According to r²SCAN, SrAg12 (I4/mmm) has a volume of 19.4 Å³/atom. At the r²SCAN level, HfRuPtZn (#216) shows a formation energy of -0.76 eV/atom. At the r²SCAN+U+rVV10 level, Tl3V2Cl9 (#8) shows an energy above hull of 0.0 meV/atom, a density of 4.86 g/cm³ and a formation energy with spin-orbit coupling of -1.350 eV/atom. According to r²SCAN, MnRuAs (#189) has a bulk modulus of 172 GPa. According to r²SCAN+U, Pb2CrF7 (#14) has an electron mass (along b) of 2.3 m_e, an electron mass (at 8° from a) of 3.6 m_e and an electron mass (at 8° from the normal to the ab plane) of 8.4 m_e. According to r²SCAN+rVV10, C9H8Cl2O (#14) has a volume of 11.0 Å³/atom. According to r²SCAN+rVV10 shifted to the HSE06 gap, (H3O)Br·2H2O (#1) has a refractive index at 589 nm (at 17° from a) of 1.56, a refractive index at 589 nm (at 29° from c) of 1.59 and a refractive index at 589 nm (at 44° from b) of 1.61. According to r²SCAN, Sc5In4 (#193) has a magnetisation of 0.054 T and a spin polarisation at Fermi level of 18 %.